Calculated properties

C17H15N5O2 [P1]
functional: r²SCAN+rVV10
electrons per atom (filled shells, N 2p): 3.6
band centre from the valence band top (filled shells, N 2p): -5.08 eV

ordered Rb2Sn0.5Ge0.5Te3 [P1]
functional: r²SCAN+rVV10
electrons per atom (filled shells, Rb 4p): 6.0
band centre from the valence band top (filled shells, Rb 4p): -10.75 eV
electrons per atom (filled shells, Sn 5s): 1.3
band centre from the valence band top (filled shells, Sn 5s): -7.58 eV
electrons per atom (filled shells, Sn 5p): 2.3
electrons per atom (filled shells, Ge 4s): 1.4

InSc6S3 [P2_1/m]
functional: r2SCAN
electrons per atom (filled shells, S 3p): 4.7
band centre from the Fermi level (filled shells, S 3p): -5.41 eV

Ba3ZnSi2 [P21/c]
functional: r2SCAN
electrons per atom (filled shells, Ba 5p): 6.0
band centre from the valence band top (filled shells, Ba 5p): -13.96 eV
electrons per atom (filled shells, Zn 3d): 10
band centre from the valence band top (filled shells, Zn 3d): -7.22 eV
electrons per atom (filled shells, Si 3p): 4.3
band centre from the valence band top (filled shells, Si 3p): -1.13 eV

Yb2Ge2O7 pyrochlore
functional: r2SCAN
electrons per atom (filled shells, Ge 4p): 1.0
band centre from the valence band top (filled shells, Ge 4p): -4.77 eV
electrons per atom (filled shells, O 2p): 5.0
band centre from the valence band top (filled shells, O 2p): -2.84 eV

AgAu3ZnGa [P21/m]
functional: r2SCAN
electrons per atom (filled shells, Ga 4s): 1.4
band centre from the Fermi level (filled shells, Ga 4s): -6.44 eV
electrons per atom (filled shells, Ga 4p): 2.5
band centre from the Fermi level (filled shells, Ga 4p): -4.14 eV

VFeAl12 [Amm2]
functional: r2SCAN
electrons per atom (filled shells, V 3d): 4.3
band centre from the Fermi level (filled shells, V 3d): -1.32 eV
electrons per atom (filled shells, Fe 3d): 7.2
band centre from the Fermi level (filled shells, Fe 3d): -1.62 eV
electrons per atom (filled shells, Al 3p): 2.1
band centre from the Fermi level (filled shells, Al 3p): -4.05 eV

BiK2Si3O9 [R3]
functional: r2SCAN
electrons per atom (filled shells, Si 3p): 0.9
band centre from the valence band top (filled shells, Si 3p): -5.30 eV
electrons per atom (filled shells, O 2p): 5.1
band centre from the valence band top (filled shells, O 2p): -3.56 eV

GaCu3La2 [Imm2]
functional: r2SCAN
electrons per atom (filled shells, La 5d): 2.2
band centre from the Fermi level (filled shells, La 5d): -2.12 eV
electrons per atom (filled shells, La 4f): 0.2
band centre from the Fermi level (filled shells, La 4f): -1.63 eV
electrons per atom (filled shells, Cu 3d): 9.7
band centre from the Fermi level (filled shells, Cu 3d): -3.20 eV

Fe2Sr3GeO9 [P-3m1]
functional: r²SCAN+U
electrons per atom (filled shells, O 2p): 5.1
band centre from the Fermi level (filled shells, O 2p): -2.39 eV

Y2IrAuGa4 [Amm2]
functional: r2SCAN
electrons per atom (filled shells, Y 4d): 2.1
band centre from the Fermi level (filled shells, Y 4d): -2.66 eV
electrons per atom (filled shells, Ir 5d): 8.0
band centre from the Fermi level (filled shells, Ir 5d): -2.56 eV
electrons per atom (filled shells, Au 5d): 9.4
band centre from the Fermi level (filled shells, Au 5d): -5.55 eV

C9H21P [P-1]
functional: r²SCAN+rVV10
electrons per atom (filled shells, C 2p): 3.3
band centre from the valence band top (filled shells, C 2p): -5.03 eV
electrons per atom (filled shells, H 1s): 0.7
band centre from the valence band top (filled shells, H 1s): -5.07 eV
electrons per atom (filled shells, P 3p): 3.0
band centre from the valence band top (filled shells, P 3p): -2.69 eV

Cu2AuGe [Pnma]
functional: r2SCAN
electrons per atom (filled shells, Ge 4p): 3.1
band centre from the Fermi level (filled shells, Ge 4p): -4.20 eV

Hg2NaF5 [Cmcm]
functional: r2SCAN
electrons per atom (filled shells, Hg 5d): 9.9
band centre from the valence band top (filled shells, Hg 5d): -3.88 eV
electrons per atom (filled shells, F 2p): 5.7
band centre from the valence band top (filled shells, F 2p): -2.42 eV

Fe5Ge [P-3m1]
functional: r2SCAN
electrons per atom (filled shells, Fe 3d): 6.8
band centre from the Fermi level (filled shells, Fe 3d): -2.65 eV
electrons per atom (filled shells, Ge 4s): 1.5
band centre from the Fermi level (filled shells, Ge 4s): -10.08 eV
electrons per atom (filled shells, Ge 4p): 3.4
band centre from the Fermi level (filled shells, Ge 4p): -4.67 eV

RhV12Ge3 [Pmmm]
functional: r2SCAN
electrons per atom (filled shells, Ge 4p): 3.3
band centre from the Fermi level (filled shells, Ge 4p): -3.76 eV